* LaRu2Sb2 (space group #129): DFT (r2SCAN) incompressibility 133 GPa
* Ag2PSe5 (space group #1): r²SCAN+rVV10 incompressibility 30 GPa
* Ba5As2OSe (space group #36): r²SCAN+rVV10 incompressibility 32 GPa
* BaY2S3 (space group P-3m1): DFT (r2SCAN) incompressibility 77 GPa